At the transition-state theory on HSE06-D3(BJ)//r²SCAN+rVV10 level, bis(ethylcyclopentadienyl)ruthenium adsorbed on (0001) surface of wurtzite CoO bearing 5.7 bridging OH groups per square nanometre, representing cobalt native oxide (1.40 nm² cell, gas at 10 Pa) (remark: not checked against measurements) shows a log10 of the equilibrium fractional coverage by the intact molecule at 250 °C, ignoring reactions of -4.7.